How well do first-principles methods describe PI3 (P63)?

### Lattice constant c
| source | value | notes |
|---|---|---|
| r²SCAN+D3(BJ) | 7.386 Å | calculated |
| measured | 7.44 Å | hexagonal |
| measured | 7.414 Å | - |

### Lattice constant a
| source | value | notes |
|---|---|---|
| r²SCAN+D3(BJ) | 7.102 Å | calculated |
| measured | 7.12 Å | hexagonal, single crystal, rotating-crystal X-ray diffraction |
| measured | 7.133 Å | - |
| measured | 7.13 Å | - |

### Static dielectric constant
| source | value | notes |
|---|---|---|
| r²SCAN+rVV10 | 6.1 | calculated |
| measured | 3.66 | 293 K, at 375 MHz |